Relaxed structures from a DFT study of As on Ge's site at the 90° Shockley partial in Ge (Fd-3m)

They can include metastable forms and reference structures, such as a clean host or a free molecule. Learned potentials proposed many of the starting structures, and made any amorphous part.

The defect in the dipole's cell (AsGe575, net moment 1 μB), relaxed in r2SCAN:
576
Lattice="19.6666 -19.7399 -0.006 21.9507 19.7399 -0.0039 0 0 16.0607" pbc="T T T"
Ge 17.186 -13.559 0.042
Ge 24.107 -13.555 0.037
Ge 19.497 -12.737 0.033
Ge 26.374 -12.685 0.028
Ge 12.454 -10.283 0.031
Ge 14.793 -9.449 -0.005
Ge 10.131 -6.041 0.048
Ge 32.076 6.047 0.04
Ge 34.409 6.952 0.043
Ge 27.414 9.457 -0.001
Ge 22.747 10.284 -0.005
Ge 29.754 10.29 0.03
Ge 15.843 12.697 0.03
Ge 22.713 12.745 0.036
Ge 18.11 13.568 0.038
Ge 25.024 13.568 0.046
Ge 21.938 -16.854 0.094
Ge 17.289 -16.02 0.082
Ge 7.799 -6.945 0.053
Ge 10.119 -3.518 0.07
Ge 33.202 -2.984 0.098
Ge 5.276 -2.869 0.111
Ge 36.933 2.879 0.092
Ge 9.039 3.029 0.115
Ge 32.087 3.524 0.053
Ge 4.541 3.731 0.097
Ge 18.007 16.019 0.09
Ge 24.92 16.029 0.089
Ge 20.277 16.867 0.095
Ge 39.636 -0.411 0.173
Ge 2.589 0.424 0.192
Ge 37.284 0.419 0.229
Ge 4.942 -0.408 0.262
Ge 32.697 -0.603 0.468
Ge 9.487 0.651 0.546
Ge 30.357 -0.617 1.535
Ge 11.861 0.668 1.493
Ge 16.443 -0.413 1.768
Ge 23.383 -0.403 1.844
Ge 18.802 0.414 1.835
Ge 25.738 0.427 1.794
Ge 29.774 -10.224 1.941
Ge 25.218 -6.991 1.944
Ge 20.661 -6.163 1.945
Ge 27.519 -6.19 1.932
Ge 27.579 -3.754 1.876
Ge 20.771 -3.701 1.906
Ge 13.728 -3.628 1.899
Ge 29.888 -2.999 1.895
Ge 16.131 -2.863 1.894
Ge 23.102 -2.856 1.899
Ge 19.098 2.866 1.893
Ge 26.07 2.875 1.9
Ge 12.306 3.05 1.864
Ge 28.473 3.642 1.906
Ge 21.43 3.709 1.906
Ge 14.619 3.756 1.879
Ge 14.679 6.196 1.921
Ge 21.543 6.171 1.946
Ge 16.98 6.997 1.944
Ge 10.12 7.101 1.938
Ge 12.429 10.239 1.938
Ge 20.663 -13.562 2.047
Ge 15.995 -12.746 2.043
Ge 22.955 -12.732 2.038
Ge 15.97 -10.273 2.007
Ge 22.914 -10.277 1.994
Ge 18.299 -9.455 1.994
Ge 11.288 -9.422 2.04
Ge 25.205 -9.435 1.983
Ge 32.098 -7.081 1.955
Ge 18.331 -6.989 1.953
Ge 11.303 -6.912 2.043
Ge 34.37 -6.246 2.039
Ge 13.662 -6.114 1.958
Ge 28.544 6.126 1.963
Ge 7.849 6.257 2.047
Ge 30.905 6.919 2.037
Ge 23.873 6.998 1.956
Ge 17.003 9.442 1.986
Ge 30.92 9.43 2.038
Ge 23.908 9.463 1.998
Ge 19.294 10.285 1.996
Ge 26.238 10.281 2.011
Ge 19.255 12.74 2.041
Ge 26.213 12.754 2.048
Ge 21.548 13.572 2.049
Ge 18.48 -16.848 2.098
Ge 20.771 -16.019 2.093
Ge 13.67 -13.588 2.059
Ge 6.588 -6.145 2.066
Ge 34.293 -3.819 2.11
Ge 6.508 -3.67 2.105
Ge 36.519 -2.881 2.092
Ge 8.826 -2.768 2.118
Ge 33.38 2.77 2.093
Ge 5.688 2.897 2.116
Ge 35.698 3.676 2.087
Ge 7.91 3.826 2.11
Ge 21.439 16.028 2.095
Ge 23.73 16.858 2.104
Ge 1.476 -0.417 2.192
Ge 40.746 0.429 2.177
Ge 36.166 -0.429 2.252
Ge 6.052 0.445 2.294
Ge 33.783 0.323 2.429
Ge 8.431 -0.324 2.483
Ge 12.927 -0.31 3.576
Ge 29.25 0.317 3.619
Ge 26.859 -0.41 3.777
Ge 15.324 0.426 3.75
Ge 28.626 -7.028 3.94
Ge 30.939 -6.322 3.942
Ge 24.111 -6.147 3.949
Ge 30.966 -3.924 3.907
Ge 17.28 -3.698 3.909
Ge 24.222 -3.689 3.904
Ge 19.639 -2.873 3.91
Ge 26.542 -2.857 3.886
Ge 12.558 -2.761 3.898
Ge 19.919 -0.418 3.85
Ge 22.269 0.429 3.857
Ge 29.643 2.769 3.902
Ge 15.669 2.873 3.879
Ge 22.562 2.883 3.911
Ge 17.987 3.697 3.904
Ge 24.922 3.709 3.914
Ge 11.257 3.934 3.897
Ge 18.092 6.156 3.947
Ge 11.262 6.336 3.934
Ge 13.575 7.041 3.931
Ge 19.497 -12.737 4.048
Ge 26.371 -12.69 4.044
Ge 12.454 -10.284 4.046
Ge 19.462 -10.275 4.007
Ge 26.336 -10.256 3.996
Ge 14.793 -9.449 4.011
Ge 21.772 -9.447 3.997
Ge 28.627 -9.446 3.951
Ge 14.823 -6.964 3.97
Ge 21.801 -6.987 3.957
Ge 17.176 -6.165 3.956
Ge 25.028 6.175 3.96
Ge 20.402 6.995 3.958
Ge 27.382 6.974 3.974
Ge 13.579 9.461 3.952
Ge 20.435 9.455 3.999
Ge 27.414 9.458 4.015
Ge 15.871 10.265 3.997
Ge 22.746 10.284 4.01
Ge 29.754 10.29 4.045
Ge 21.937 -16.856 4.109
Ge 17.287 -16.02 4.097
Ge 17.185 -13.559 4.057
Ge 24.104 -13.559 4.052
Ge 7.799 -6.945 4.068
Ge 10.131 -6.041 4.063
Ge 10.119 -3.518 4.086
Ge 33.177 -3 4.126
Ge 5.276 -2.869 4.126
Ge 36.931 2.877 4.107
Ge 9.039 3.03 4.13
Ge 32.089 3.52 4.069
Ge 4.539 3.728 4.112
Ge 32.076 6.044 4.055
Ge 34.408 6.951 4.058
Ge 15.841 12.699 4.051
Ge 22.712 12.745 4.051
Ge 18.107 13.57 4.053
Ge 25.024 13.567 4.061
Ge 17.997 16.022 4.102
Ge 24.92 16.028 4.104
Ge 20.269 16.866 4.106
Ge 39.63 -0.411 4.187
Ge 2.589 0.424 4.206
Ge 37.275 0.417 4.244
Ge 4.943 -0.408 4.277
Ge 32.709 -0.619 4.512
Ge 9.487 0.652 4.561
Ge 30.352 -0.639 5.548
Ge 11.861 0.669 5.508
Ge 16.443 -0.413 5.784
Ge 25.746 0.424 5.808
Ge 27.524 -6.182 5.941
Ge 20.777 -3.7 5.919
Ge 27.589 -3.743 5.902
Ge 13.729 -3.628 5.914
Ge 29.896 -3.022 5.881
Ge 16.131 -2.862 5.911
Ge 23.11 -2.856 5.911
Ge 23.389 -0.404 5.858
Ge 18.802 0.415 5.851
Ge 19.098 2.867 5.909
Ge 26.073 2.873 5.915
Ge 12.306 3.05 5.879
Ge 28.477 3.636 5.92
Ge 21.43 3.709 5.922
Ge 14.618 3.758 5.894
Ge 14.678 6.198 5.935
Ge 15.971 -10.272 6.022
Ge 22.915 -10.277 6.009
Ge 29.775 -10.225 5.956
Ge 18.3 -9.454 6.009
Ge 25.206 -9.434 5.998
Ge 32.09 -7.088 5.957
Ge 18.333 -6.989 5.968
Ge 25.225 -6.989 5.96
Ge 20.662 -6.162 5.96
Ge 13.662 -6.114 5.973
Ge 28.545 6.122 5.976
Ge 21.542 6.171 5.962
Ge 16.979 6.998 5.959
Ge 23.873 6.998 5.973
Ge 10.12 7.101 5.954
Ge 17.001 9.443 6
Ge 23.908 9.463 6.013
Ge 12.431 10.238 5.96
Ge 19.292 10.286 6.01
Ge 26.238 10.28 6.027
Ge 18.48 -16.848 6.112
Ge 20.771 -16.019 6.107
Ge 13.671 -13.586 6.075
Ge 20.663 -13.562 6.062
Ge 15.996 -12.745 6.059
Ge 22.955 -12.732 6.053
Ge 11.288 -9.422 6.055
Ge 11.303 -6.912 6.058
Ge 34.36 -6.241 6.053
Ge 6.587 -6.145 6.081
Ge 34.304 -3.811 6.117
Ge 6.507 -3.67 6.121
Ge 36.527 -2.882 6.117
Ge 8.826 -2.768 6.133
Ge 33.383 2.776 6.114
Ge 5.687 2.896 6.131
Ge 35.701 3.68 6.102
Ge 7.909 3.825 6.126
Ge 7.849 6.256 6.063
Ge 30.905 6.919 6.052
Ge 30.92 9.429 6.053
Ge 19.255 12.741 6.055
Ge 26.213 12.753 6.064
Ge 21.547 13.572 6.064
Ge 21.436 16.028 6.107
Ge 23.728 16.858 6.118
Ge 1.476 -0.417 6.205
Ge 40.747 0.429 6.189
Ge 36.168 -0.43 6.274
Ge 6.052 0.444 6.309
Ge 8.431 -0.324 6.497
Ge 33.788 0.334 6.456
Ge 12.926 -0.31 7.591
Ge 29.273 0.319 7.631
Ge 26.876 -0.411 7.789
Ge 15.323 0.428 7.765
Ge 28.63 -7.024 7.949
Ge 30.943 -6.314 7.948
Ge 30.956 -3.912 7.911
Ge 17.283 -3.698 7.924
Ge 24.22 -3.687 7.923
Ge 19.645 -2.873 7.924
Ge 26.536 -2.857 7.902
Ge 12.558 -2.76 7.913
Ge 19.922 -0.418 7.865
Ge 22.274 0.428 7.872
Ge 29.647 2.77 7.92
Ge 15.667 2.875 7.894
Ge 22.564 2.882 7.926
Ge 17.986 3.698 7.92
Ge 24.925 3.707 7.929
Ge 11.257 3.933 7.912
Ge 11.261 6.335 7.949
Ge 13.576 7.038 7.949
Ge 19.462 -10.275 8.022
Ge 26.338 -10.255 8.01
Ge 14.794 -9.448 8.026
Ge 21.773 -9.446 8.012
Ge 28.627 -9.442 7.964
Ge 14.824 -6.964 7.985
Ge 21.803 -6.986 7.972
Ge 17.177 -6.164 7.971
Ge 24.113 -6.145 7.962
Ge 18.091 6.156 7.962
Ge 25.029 6.173 7.975
Ge 20.401 6.996 7.973
Ge 27.384 6.97 7.989
Ge 13.58 9.456 7.969
Ge 20.434 9.456 8.014
Ge 27.415 9.455 8.029
Ge 15.87 10.267 8.012
Ge 22.745 10.284 8.025
Ge 21.936 -16.856 8.123
Ge 17.29 -16.019 8.112
Ge 17.186 -13.558 8.072
Ge 24.105 -13.559 8.067
Ge 19.498 -12.736 8.063
Ge 26.371 -12.689 8.058
Ge 12.455 -10.282 8.061
Ge 7.799 -6.946 8.083
Ge 10.13 -6.041 8.078
Ge 10.119 -3.518 8.101
Ge 33.175 -3.005 8.132
Ge 5.274 -2.869 8.141
Ge 36.934 2.88 8.122
Ge 9.039 3.029 8.145
Ge 32.089 3.527 8.085
Ge 4.539 3.728 8.127
Ge 32.077 6.048 8.071
Ge 34.409 6.953 8.073
Ge 29.754 10.289 8.06
Ge 15.839 12.7 8.06
Ge 22.712 12.746 8.066
Ge 18.106 13.57 8.068
Ge 25.023 13.568 8.076
Ge 18.008 16.021 8.119
Ge 24.917 16.028 8.119
Ge 20.277 16.866 8.125
Ge 39.637 -0.411 8.201
Ge 2.589 0.423 8.22
Ge 4.942 -0.408 8.291
Ge 37.286 0.421 8.257
Ge 32.725 -0.624 8.536
Ge 9.487 0.651 8.577
Ge 11.86 0.669 9.524
Ge 30.367 -0.638 9.568
Ge 16.443 -0.413 9.798
Ge 25.758 0.422 9.821
Ge 27.525 -6.18 9.949
Ge 20.778 -3.7 9.937
Ge 27.592 -3.741 9.915
Ge 13.729 -3.628 9.929
Ge 29.9 -3.019 9.895
Ge 16.131 -2.862 9.924
Ge 23.111 -2.856 9.929
Ge 23.397 -0.403 9.873
Ge 18.802 0.415 9.865
Ge 19.098 2.867 9.923
Ge 26.076 2.872 9.931
Ge 12.306 3.05 9.895
Ge 28.48 3.633 9.938
Ge 21.431 3.709 9.936
Ge 14.618 3.758 9.911
Ge 15.972 -10.271 10.038
Ge 22.916 -10.276 10.024
Ge 29.775 -10.224 9.968
Ge 18.301 -9.453 10.025
Ge 25.206 -9.433 10.012
Ge 32.09 -7.086 9.962
Ge 18.334 -6.988 9.983
Ge 25.226 -6.988 9.973
Ge 20.663 -6.161 9.975
Ge 13.662 -6.114 9.988
Ge 28.546 6.12 9.994
Ge 14.677 6.199 9.954
Ge 21.542 6.171 9.976
Ge 16.979 6.999 9.975
Ge 23.873 6.997 9.987
Ge 10.12 7.102 9.968
Ge 17.001 9.443 10.014
Ge 23.908 9.463 10.027
Ge 12.431 10.239 9.973
Ge 19.292 10.286 10.026
Ge 26.238 10.28 10.04
Ge 18.481 -16.848 10.127
Ge 20.772 -16.018 10.123
Ge 13.673 -13.584 10.09
Ge 20.663 -13.562 10.077
Ge 15.998 -12.743 10.074
Ge 22.956 -12.731 10.068
Ge 11.289 -9.422 10.07
Ge 11.303 -6.912 10.073
Ge 34.36 -6.241 10.065
Ge 6.587 -6.145 10.096
Ge 34.306 -3.812 10.122
Ge 6.506 -3.67 10.135
Ge 36.529 -2.882 10.13
Ge 8.825 -2.768 10.147
Ge 33.386 2.78 10.127
Ge 5.687 2.896 10.146
Ge 35.703 3.683 10.117
Ge 7.909 3.825 10.141
Ge 7.849 6.256 10.077
Ge 30.906 6.92 10.068
Ge 30.92 9.43 10.068
Ge 19.254 12.741 10.069
Ge 26.213 12.754 10.078
Ge 21.547 13.572 10.08
Ge 21.437 16.027 10.127
Ge 23.729 16.857 10.136
Ge 1.478 -0.417 10.22
Ge 40.751 0.43 10.204
Ge 36.182 -0.429 10.284
Ge 6.051 0.444 10.324
Ge 8.43 -0.324 10.513
Ge 33.809 0.342 10.467
Ge 12.926 -0.311 11.606
Ge 29.283 0.306 11.657
Ge 26.881 -0.409 11.81
Ge 15.323 0.426 11.78
Ge 30.97 -3.917 11.918
Ge 17.281 -3.698 11.938
Ge 24.224 -3.687 11.942
Ge 19.64 -2.872 11.938
Ge 26.544 -2.855 11.916
Ge 12.558 -2.761 11.928
Ge 19.922 -0.418 11.879
Ge 22.274 0.429 11.883
Ge 29.649 2.765 11.94
Ge 15.669 2.873 11.909
Ge 22.564 2.883 11.94
Ge 17.987 3.697 11.934
Ge 24.924 3.708 11.943
Ge 11.257 3.934 11.928
Ge 19.463 -10.274 12.037
Ge 26.337 -10.255 12.024
Ge 14.794 -9.448 12.041
Ge 21.774 -9.446 12.027
Ge 28.627 -9.443 11.977
Ge 14.824 -6.964 12
Ge 21.803 -6.986 11.987
Ge 28.628 -7.025 11.958
Ge 30.941 -6.317 11.954
Ge 17.177 -6.164 11.985
Ge 24.113 -6.145 11.975
Ge 18.092 6.156 11.977
Ge 25.029 6.174 11.989
Ge 11.261 6.336 11.964
Ge 13.575 7.042 11.967
Ge 20.402 6.995 11.988
Ge 27.383 6.973 12.003
Ge 13.578 9.463 11.985
Ge 20.435 9.455 12.028
Ge 27.414 9.457 12.044
Ge 15.871 10.265 12.027
Ge 22.746 10.284 12.04
Ge 21.937 -16.855 12.139
Ge 17.29 -16.019 12.127
Ge 17.187 -13.558 12.087
Ge 24.105 -13.558 12.082
Ge 19.498 -12.736 12.078
Ge 26.371 -12.689 12.073
Ge 12.455 -10.282 12.076
Ge 7.799 -6.945 12.098
Ge 10.131 -6.041 12.093
Ge 10.119 -3.518 12.116
Ge 33.183 -2.997 12.138
Ge 36.934 2.88 12.137
Ge 32.09 3.526 12.099
Ge 4.539 3.729 12.142
Ge 32.078 6.048 12.086
Ge 34.41 6.953 12.089
Ge 29.753 10.29 12.075
Ge 15.841 12.698 12.069
Ge 22.712 12.746 12.081
Ge 18.107 13.569 12.083
Ge 25.024 13.568 12.091
Ge 18 16.021 12.137
Ge 24.92 16.029 12.135
Ge 20.272 16.866 12.143
Ge 5.276 -2.869 12.157
Ge 39.641 -0.411 12.215
Ge 2.589 0.424 12.236
Ge 9.039 3.03 12.16
Ge 4.942 -0.408 12.307
Ge 37.293 0.422 12.269
Ge 32.736 -0.614 12.535
Ge 9.486 0.652 12.592
Ge 11.86 0.668 13.538
Ge 30.393 -0.609 13.619
Ge 16.444 -0.413 13.813
Ge 25.749 0.425 13.833
Ge 27.572 -3.752 13.946
Ge 13.728 -3.628 13.944
Ge 29.873 -2.995 13.868
Ge 16.131 -2.863 13.939
Ge 23.104 -2.855 13.941
Ge 23.391 -0.403 13.887
Ge 18.803 0.415 13.879
Ge 19.098 2.867 13.938
Ge 26.073 2.874 13.945
Ge 12.306 3.05 13.909
Ge 28.476 3.64 13.949
Ge 14.619 3.756 13.925
Ge 22.915 -10.277 14.04
Ge 29.774 -10.223 13.982
Ge 18.3 -9.454 14.04
Ge 25.206 -9.435 14.027
Ge 32.096 -7.076 13.966
Ge 18.332 -6.988 13.998
Ge 25.22 -6.991 13.989
Ge 20.662 -6.162 13.99
Ge 27.521 -6.188 13.96
Ge 13.662 -6.114 14.003
Ge 20.773 -3.7 13.95
Ge 21.431 3.709 13.951
Ge 28.545 6.125 14.007
Ge 14.678 6.196 13.967
Ge 21.543 6.171 13.991
Ge 16.979 6.998 13.99
Ge 23.873 6.998 14.002
Ge 10.12 7.102 13.984
Ge 17.003 9.443 14.029
Ge 23.908 9.463 14.043
Ge 12.428 10.243 13.995
Ge 19.294 10.285 14.041
Ge 18.481 -16.848 14.143
Ge 20.772 -16.018 14.138
Ge 13.673 -13.584 14.105
Ge 20.663 -13.562 14.092
Ge 15.998 -12.744 14.089
Ge 22.956 -12.732 14.083
Ge 15.971 -10.271 14.053
Ge 11.289 -9.422 14.086
Ge 11.303 -6.912 14.089
Ge 34.37 -6.249 14.082
Ge 6.587 -6.145 14.112
Ge 34.296 -3.822 14.127
Ge 33.385 2.781 14.142
Ge 35.703 3.682 14.133
Ge 7.849 6.258 14.093
Ge 30.905 6.92 14.082
Ge 30.92 9.43 14.083
Ge 26.238 10.28 14.056
Ge 19.256 12.74 14.084
Ge 26.213 12.754 14.093
Ge 21.548 13.572 14.095
Ge 21.44 16.028 14.141
Ge 23.731 16.858 14.15
Ge 6.507 -3.67 14.151
Ge 36.522 -2.882 14.153
Ge 8.826 -2.768 14.163
Ge 1.477 -0.417 14.237
Ge 40.749 0.429 14.221
Ge 5.688 2.897 14.161
Ge 7.909 3.826 14.156
Ge 36.186 -0.426 14.296
Ge 6.051 0.445 14.34
Ge 8.431 -0.324 14.528
Ge 33.817 0.343 14.473
Ge 12.927 -0.31 15.621
Ge 29.245 0.329 15.667
Ge 26.857 -0.406 15.828
Ge 15.324 0.426 15.795
As 30.946 -3.908 15.94
Ge 26.522 -2.851 15.936
Ge 12.558 -2.761 15.943
Ge 19.92 -0.418 15.894
Ge 22.271 0.429 15.899
Ge 15.669 2.872 15.924
Ge 17.987 3.697 15.949
Ge 11.257 3.933 15.942
Ge 26.341 -10.249 16.04
Ge 21.772 -9.447 16.042
Ge 28.636 -9.44 15.994
Ge 14.823 -6.964 16.015
Ge 21.8 -6.987 16.003
Ge 28.611 -7.015 15.98
Ge 30.945 -6.349 15.982
Ge 17.176 -6.165 16.001
Ge 24.11 -6.147 15.992
Ge 17.28 -3.698 15.954
Ge 24.209 -3.689 15.955
Ge 19.64 -2.873 15.954
Ge 29.64 2.778 15.952
Ge 22.563 2.883 15.955
Ge 24.923 3.708 15.958
Ge 18.092 6.156 15.992
Ge 25.029 6.175 16.005
Ge 11.262 6.335 15.979
Ge 13.576 7.037 15.979
Ge 20.403 6.995 16.003
Ge 27.383 6.974 16.019
Ge 13.582 9.456 15.998
Ge 20.436 9.455 16.044
Ge 15.873 10.263 16.043
Ge 19.461 -10.275 16.053
